First-principles data

PBEsol ΔSCF on r2SCAN+rVV10 geometries run on low-cristobalite SiO₂ (101) facet terminated by single silanols at 4.9/nm², N atom (in CH5AlN; bonded to 2 H and Al; accepting an H bond from O) of the adsorbed product of the step O-AlMe2* + NH3 → O-AlMe(NH2)* + CH4 (earlier: AlMe3 monomer binds at O-H and loses Me as CH4), surface coverage 0.61 nm⁻² (remark: not checked against measurements; the product may have lower forms) finished: N 1s binding energy shift relative to N bonded to 3 H in gas-phase NH₃ = -1.51 eV